Calculated properties

Crystal; Symmetry; Case; Theory; Remark; Result
α-cristobalite SiO2(101) with a single-silanol density of 4.9 nm⁻²; -; "reaction O-H* + Si2Cl6 + H2O → O-Si(SiCl3)Cl2* + HCl + H2O (first ligand exchange; SiCl3 = trichlorosilyl), 1.63 nm² cell"; rev-vdW-DF2//r²SCAN+rVV10; r2SCAN+rVV10 missed its lab check on barriers; "reaction barrier with respect to the adsorbed initial state 0.53 eV; TS energy relative to isolated reactants -0.74 eV; activation barrier for the reverse reaction, starting from the adsorbed products 0.67 eV; overall ΔE‡ including the desorption step (greatest rise from any state to any that follows it) 0.94 eV"
ligand redistribution CrO2Cl2(g) + SiH2Cl2(g) → CrH(O)2Cl(g) + SiHCl3(g); -; -; transition-state theory with Eckart tunneling on r²SCAN-D4//ωB97X-D3(BJ); not checked against measurements; "log10 of the high-pressure-limit rate constant (cm³ molecule⁻¹ s⁻¹) at 100 °C -28.8; log10 of the high-pressure-limit rate constant (cm³ molecule⁻¹ s⁻¹) at 200 °C -25.9; log10 of the high-pressure-limit rate constant (cm³ molecule⁻¹ s⁻¹) at 300 °C -24.0; log10 of the high-pressure-limit rate constant (cm³ molecule⁻¹ s⁻¹) at 400 °C -22.6"
loss of one H atom from adsorbed Ir(CH2CHCH2)(CO)3 to the Ir(111) surface, leaving Ir(CH2CCH2)(CO)3* and H*, at a NH precoverage of 5.6 per nm²; -; 1.61 nm² cell; RPBE//rev-vdW-DF2; "the layer has a lower arrangement that the search missed; the layer rearranges into a higher form than its reference, and a lower one may exist; the search may have missed a lower arrangement of the layer"; "ETS − E(gas-phase reactant) 0.03 eV; change in transition-state energy from the clean surface, with both energies relative to the gas 1.30 eV"
gaseous Co(CO)2(NO)(PMe3); -; name: dicarbonyl(nitrosyl)(trimethylphosphine)cobalt; ωB97X-D3(BJ); -; "stockholder (Hirshfeld) charge on Co -0.06 e; Hirshfeld charge per carbonyl ligand -0.03 e; Hirshfeld group charge of the nitrosyl -0.17 e; q_Hirshfeld(PMe3) 0.29 e"
A-lanthanum(III) oxide; -; defect pair of a silicon-on-lanthanum substitution and an oxygen vacancy, charge +3, at a 4-fold site of O, 6-fold site of O and a 4-fold site of O, C1 symmetry, local vibrational mode: the 3rd highest of 4, mainly a stretch of O-Si; RPBE at r²SCAN's lattice; its lab check passed, but had no case like this; harmonic vibrational frequency 758 cm⁻¹
second transition state for Si-N bond cleavage in the silicon nitride cluster model SiF3-NHSiH3 by H3PO4 in water; -; "no further explicit waters, etchant at 1 mol/L, associative path; at this point: H transfer"; B3LYP-D4/C-PCM; -; "d(Si–N) for the bond to the leaving group 1.774 angstrom; magnitude of the imaginary wavenumber 549 cm⁻¹"
gallium(III) antimonide-I; -; rhenium-on-gallium substitution; HSE06; "an unsure finite-size correction; spin-orbit coupling matters here, and is left out; less sure for a partly filled d or f shell; a charge may not be stable"; "(0/−1) CTL above the VBM 0.83 eV; (0/−1) CTL below the CBM 0.05 eV"
non-crystalline Ga-Zn oxide of metal composition Ga:Zn = 5:1; -; "O atom (bonded to 3 Ga; 3.54 Å from the defect) at interstitial H (charge -1; as H on metal; nearest metals Ga at 1.6 Å, Ga at 1.7 Å, Ga at 2.8 Å, Ga at 3.0 Å and Ga at 3.1 Å)"; r2SCAN; "such values missed their lab check; a learned potential made the glass; usually not the lowest form at this charge"; "¹⁷O NMR quadrupolar coupling parameter C_Q 5.63 MHz; quadrupole asymmetry parameter η 0.53"
rutile SnO2; P42/mnm; Y on Sn's site, charge 0, spin 1/2, about Cs symmetry, nucleus: O with 3 Sn at 2.06 to 2.10 Å, 2.84 Å from the atom with the most spin, mean of 2 alike; HSE06; -; "isotropic ¹⁷O hyperfine constant A_iso -2.49 MHz; uniaxial hyperfine constant b of the oxygen-17 nucleus (A∥ = a + 2b) -4.72 MHz; ¹⁷O nuclear quadrupole coupling e²Qq/h 6.40 MHz; η 0.21; net spin within the atom's Voronoi cell 0.024 electrons; s-projected spin magnetization within the atom's PAW sphere 0.001 electrons"
decomposition of adsorbed CH3OH to adsorbed CH3 and adsorbed OH on Mo(110) with 10.7 preadsorbed O atoms per nm²; -; 1.12 nm² cell; RPBE//rev-vdW-DF2; "not checked against measurements; the layer has a lower arrangement that the search missed"; reaction energy with each species adsorbed separately -1.00 eV
hydroxylated α-Al2O3(0001), with 5.1 terminal OH and 5.1 bridging OH per nm²; -; reaction O-H* + InMe3 → O-InMe2* + CH4 (first ligand exchange), 1.37 nm² cell; r²SCAN+rVV10; -; length of the newly formed In–O bond in the product 2.26 angstrom
non-crystalline In-Zn oxide of metal composition In:Zn = 1:5; -; "Zn atom (neighbours O at 1.95, 2.02 and 2.05 Å; H at 1.62 Å; nearest metal Zn at 3.09 Å; 1.62 Å from the defect) at two interstitial H from a split H2 (charge 0; as one H on metal and a hydroxyl; the metals nearest to either H are Zn at 1.6 Å, Zn at 2.4 Å, Zn at 2.5 Å, In at 2.6 Å and In at 2.7 Å)"; r²SCAN ΔSCF; "not checked against measurements; a learned potential made the glass; includes a lasting rearrangement of the glass"; Zn 2p core-level shift (CLS) from the mean Zn binding energy in the pristine film 0.15 eV
a 3-atom Au cluster on Si(111), with one H on each top Si atom; -; lowest form found, including any reaction with the surface; rev-vdW-DF2; "the same calculation in r2SCAN+rVV10 missed its lab check; it reacts with the surface, and a lower structure may well be missing"; −E_form per atom of the adsorbed cluster, relative to isolated adatoms (positive = stable) 0.95 eV
cubic dysprosium(III) oxide; -; gold in an interstitial position, in the growth that favours it most, with chemical potentials relative to the elements of 0 eV for Au; r²SCAN with HSE06 band edges; "a lower state may be missing; the defect may not keep this charge in a larger cell; an unsure finite-size correction; the guest's 4f shell is frozen; not checked against measurements"; formation energy at the VBM for charge state +5 -1.24 eV
breaking of the Cd-Se bond in a cluster model of CdSe, Cd(OH)(H2O)2-SeH, on reaction with H3PO4 in the aqueous phase; -; 3 further explicit waters, etchant at 1 mol/L, direct path with no adduct; B3LYP-D4/C-PCM; "this method missed its lab check; the metal has fewer neighbors than in many solids, so may react far more easily than its film; the metal may hold too few waters; ωB97M-V's barriers on metals are below measured ones"; Gibbs free energy increase at 25 °C between the two points that define the ωB97M-V barrier 62.3 kJ mol⁻¹
*RhCl(PF3)2 + *Al → *Rh(PF3)2 + *AlCl on Rh(100); -; -; optB88-vdW//rev-vdW-DF2; "this method puts whole depositions too far uphill; a bond is so stretched that an adsorbate may be little more than its pieces; a ligand is bound by another atom than usual"; reaction energy with each species adsorbed separately -0.41 eV
indium(III) antimonide-I; -; cobalt in an interstitial position; r²SCAN+rVV10; a lower state may be missing; "number of unpaired spins in charge state +1 2; μ_Co in the PAW sphere at defect charge state q = +1 1.83 μ_B"
diffusive transport of niobium in the bulk of copper; -; -; r2SCAN; this method missed its lab check; activation energy of diffusion, Ea, with any defect formation energy included 1.78 eV
non-crystalline In-Zn oxide of metal composition In:Zn = 1:2; -; "O atom (bonded to 4 In; 3.46 Å from the defect) at an O vacancy (charge +2; the missing O was bonded to 1 In and 3 Zn; nearest metals Zn at 1.6 Å, Zn at 2.2 Å, Zn at 2.2 Å, In at 3.2 Å and In at 3.3 Å)"; r2SCAN; "not checked against measurements; a learned potential made the glass; includes a lasting rearrangement of the glass; without the cell's charged background, about 0.2 eV higher per unit of positive charge; with the core hole its sign may differ"; "initial-state O 1s core-level binding energy shift relative to the O average in the defect-free film -0.06 eV; initial-state O 1s core-level binding energy shift relative to the same atom in the defect-free structure -0.27 eV"
clean InN(0001) with a 2×2 In-adatom reconstruction; -; "reaction N2H4(g) → N2H3* + H* (dissociative adsorption; N2H3 goes to the In rest atom and H to the In adatom) at an adatom and the nearest rest atom (bare In and bare In), 1.30 nm² cell"; HSE06-D3(BJ)//r²SCAN+rVV10; "not checked against measurements; its electronic state is in doubt"; E_rxn (product vs. separated reactants) -1.15 eV
interstitial H near the interface of SiO2 on Si(001) under 1.5% biaxial compression; -; 5.7 Å into the amorphous SiO2 from interface 1, bonded to 1 O at charge +1, bonded to 1 Si at charge -1; r2SCAN; "one site in one model; one charge is only metastable; its depth differs with its charge; the same calculation in HSE06 missed its lab check"; 0/-1 trap level above the silicon valence band edge -0.02 eV
N2H4 adsorbed on hydroxylated monoclinic HfO2(-111), with 2.3 terminal OH, 2.3 bridging OH and 2.3 H2O per nm²; -; coverage 0.76 per nm², intact; rev-vdW-DF2//r²SCAN+rVV10; not checked against measurements; ΔE_ads (negative means binding) -1.34 eV
fluorinated (010)-oriented beta-phase Ga2O3, fluorine areal density 11.6×10¹⁴ cm⁻²; -; ligand transfer F* + SiHCl(CH3)2 → Cl* + SiHF(CH3)2, which hands Cl to a top Ga atom (originally bonded to 3 F and 2 O), 1.37 nm² cell; HSE06-D3(BJ)//r²SCAN+rVV10; "not checked against measurements; the surface is metastable, as it has a lower form"; E(most strongly bound state found) − E(separated reactants) -1.83 eV
P-4m2 GaAlAs2 doped with 1.4×10²¹ cm⁻³ Cd (12.5% of the Al sites); -; ordered alloy, periodic array of neutral dopants, at the undoped r2SCAN lattice, no spin-orbit coupling; TASK on r²SCAN geometries; the same calculation in HSE06 missed its lab check; "plasma effective mass of holes (undoped host, rigid bands, same carrier density) 0.503 mₑ; bare plasma frequency ωp of the pristine host under rigid-band p-type doping to the same carrier density 1.94 eV"
a shorted capacitor of polar (Pca21) HfO2 (001) between RuAl(110) electrodes; -; 8 cation planes thick, CsCl-type RuAl strained to fit the film, abrupt single-domain model, polarization counted from cubic fluorite, polarized from bottom to top, with one O moved from the film's outermost layer into the electrode at the bottom interface, one per 79 Å², neutral cell, planes counted from the interface that the polarization points away from; r²SCAN+rVV10; not checked against measurements; "PDOS of cation plane 7 at the Fermi level 0.0061 per eV per cation; PDOS of cation plane 8 at the Fermi level 0.13 per eV per cation"
ligand redistribution Ti(CH3)2Br2(g) + Al(CH3)3(g) → Ti(CH3)3Br(g) + Al(CH3)2Br(g); -; -; collision-limit rate theory on PBE0-D3(BJ)//ωB97X-D3(BJ); "not checked against measurements; no saddle was found, and the real rate may be far lower"; "upper bound on log10 k_HPL at 100 °C (k in cm³/molecule/s) -11.4; upper bound on log10 k_HPL at 200 °C (k in cm³/molecule/s) -10.8; upper bound on log10 k_HPL at 300 °C (k in cm³/molecule/s) -10.5; upper bound on log10 k_HPL at 400 °C (k in cm³/molecule/s) -10.2"
hydroxylated anatase-phase TiO2 (001), terminal OH site density 4.7 per nm²; -; "reaction O-Ti(C5Me5)(OMe)2* + H2O → O-Ti(C5Me5)(OH)(OMe)* + MeOH (co-reactant's ligand exchange; following O-H* + Ti(C5Me5)(OMe)3 → O-Ti(C5Me5)(OMe)2* + MeOH; the grafted Ti is bonded to one O of the surface), 1.28 nm² cell"; ωB97M-V//r²SCAN+rVV10; r2SCAN+rVV10 missed its lab check on barriers; "energy barrier measured from the adsorbed state 0.80 eV; ETS relative to separated reactants -0.05 eV; Ea,rev (from adsorbed products) 0.20 eV; Ea,overall incl. desorption (largest energy increase from any state to a later one) 0.81 eV"
a free-standing (101) film of 6 cation layers cut from tetragonal (P42/nmc) ZrO2; -; indexed on a 3.6 × 3.6 × 5.2 Å cell, with 2 H2O taken up on each face, doped with 1 La for Zr and 1 interstitial H per 45 Å² cell, dopants in the second cation layer; r²SCAN on r²SCAN+rVV10 geometries; not checked against measurements; solution energy with chemical potentials set by H2O, hexagonal La2O3 and monoclinic ZrO2 -0.335 eV per La
gas-phase dissociative ionization e⁻ + AlF3(thf) → AlF2(thf)⁺ + F + 2 e⁻; -; thf: tetrahydrofuran; CCSD(T)//ωB97X-D3(BJ); not checked against measurements; thermochemical threshold Eth(0 K) 12.94 eV
amorphous In-Ga oxide (In:Ga = 2:1); -; "In atom (bonded to 5 O; 3.31 Å from the defect) at an O vacancy (charge 0; the missing O was bonded to 2 In and 1 Ga; nearest metals In at 1.6 Å, Ga at 1.7 Å, In at 2.6 Å, In at 3.3 Å and In at 3.6 Å)"; LAK on r²SCAN geometries; "such values missed their lab check, which had only other elements; a learned potential made the glass"; C_Q(¹¹⁵In) 145 MHz
gas-phase dissociation SbCl3(NMe3) → SbCl2(NMe3) + Cl; -; -; B2GP-PLYP-D3(BJ)//ωB97X-D3(BJ); not checked against measurements; bond cleavage energy at 0 K 3.47 eV
O vacancy near the interface of GeO2-on-Ge(001) (structure model 2); -; 1.5 Å into the Ge from interface 1, total charge 0, reaction: Ge-Ge + H2O → Ge-OH + H-Ge; RPBE; "one path at one site in one model; the products have a lower arrangement; not checked against measurements"; "barrier height for the reverse reaction 0.55 eV; ΔE = E_final − E_initial 1.64 eV"